Computed values

gas-phase dissociative ionization e⁻ + YCl3(NMe3) → YCl2(NMe3) + Cl⁺ + 2 e⁻ by r2SCAN-D4//ωB97X-D3(BJ) (remark: not checked against measurements) -> thermochemical threshold at 0 K 18.73 eV
hmds⁻-forming DEA pathway of gaseous InCl2(hmds), e⁻ + InCl2(hmds) → InCl2 + hmds⁻, hmds: bis(trimethylsilyl)amido by B2GP-PLYP-D3(BJ)//ωB97X-D3(BJ) (remark: not checked against measurements) -> thermochemical threshold at 0 K 0.86 eV
the gas-phase ion-pair formation e⁻ + AlCl(NMe2)2 → AlCl(NMe2)⁻ + NMe2⁺ (rearranged) + e⁻ by ωB97M-V//ωB97X-D3(BJ) (remark: not checked against measurements) -> thermochemical threshold at 0 K 7.88 eV
gas-phase ion-pair formation e⁻ + La(OH)(OiPr)2 → La(OH)(OiPr)⁺ + OiPr⁻ + e⁻ by ωB97M-V//ωB97X-D3(BJ) (remark: not checked against measurements) -> thermochemical threshold at 0 K 7.77 eV
gas-phase dissociative ionization e⁻ + CrCp(NH2) → CrCp⁺ + NH2 + 2 e⁻ by ωB97M-V//ωB97X-D3(BJ) (remark: not checked against measurements) -> thermochemical threshold at 0 K 9.95 eV
gas-phase ion-pair formation e⁻ + SnH3(NMe2) → SnH3⁻ + NMe2⁺ (rearranged) + e⁻ by ωB97M-V//ωB97X-D3(BJ) (remark: not checked against measurements) -> thermochemical threshold at 0 K 6.41 eV
gas-phase electron-impact dissociative ionization e + MoFCl5 → MoFCl4⁺ + Cl + 2e by CCSD(T)//ωB97X-D3(BJ) (remark: not checked against measurements; some of this molecule's thresholds have a large triples correction) -> thermochemical threshold at 0 K 10.60 eV
gas-phase dissociative ionization e⁻ + V(NtBu)Br3 → VBr3 + NtBu⁺ (rearranged) + 2 e⁻ by PBE0-D3(BJ)//ωB97X-D3(BJ) (remark: not checked against measurements; the double hybrid and the other functionals disagree) -> thermochemical threshold at 0 K 9.61 eV
the gas-phase ion-pair formation e⁻ + Hf(vinyl)(NMe2)3 → Hf(vinyl)(NMe2)2⁺ + NMe2⁻ + e⁻ by PBE0-D3(BJ)//ωB97X-D3(BJ) (remark: not checked against measurements) -> thermochemical threshold at 0 K 9.04 eV
gas-phase ion-pair formation e⁻ + TiH(iPr)3 → TiH(iPr)2⁺ + iPr⁻ + e⁻ by PBE0-D3(BJ)//ωB97X-D3(BJ) (remark: not checked against measurements) -> thermochemical threshold at 0 K 8.19 eV
gas-phase dissociative electron attachment e⁻ + InMe3(OMe2) → InMe2(OMe2)⁻ (as loosely held pieces) + CH3 by CCSD(T)//ωB97X-D3(BJ) (remark: not checked against measurements) -> thermochemical threshold at 0 K 1.77 eV
the gas-phase ion-pair formation e⁻ + P(NMe2)2 → P(NMe2)⁻ + NMe2⁺ (rearranged) + e⁻ by r2SCAN-D4//ωB97X-D3(BJ) (remark: not checked against measurements) -> thermochemical threshold at 0 K 7.94 eV
the gas-phase ion-pair formation e⁻ + NbF5(NMe3) → NbF4(NMe3)⁺ + F⁻ + e⁻ by PBE0-D3(BJ)//ωB97X-D3(BJ) (remark: not checked against measurements) -> thermochemical threshold at 0 K 8.81 eV
gas-phase dissociative electron attachment e⁻ + NiF(iPr-amd) → NiF + iPr-amd⁻, iPr-amd: N,N'-diisopropylacetamidinato by B2GP-PLYP-D3(BJ)//ωB97X-D3(BJ) (remark: not checked against measurements) -> thermochemical threshold at 0 K 1.70 eV
gas-phase ion-pair formation e⁻ + Rh(iPr-amd)(C2H4) → Rh(iPr-amd)⁻ + C2H4⁺ + e⁻, iPr-amd: N,N'-diisopropylacetamidinato by r2SCAN-D4//ωB97X-D3(BJ) (remark: not checked against measurements; a ground state's spin is unsure) -> thermochemical threshold at 0 K 11.81 eV
gas-phase ion-pair formation e⁻ + GeMe3(dmp) → GeMe2(dmp)⁺ + CH3⁻ + e⁻, dmp: 3-dimethylaminopropyl by ωB97M-V//ωB97X-D3(BJ) (remark: not checked against measurements) -> thermochemical threshold at 0 K 7.39 eV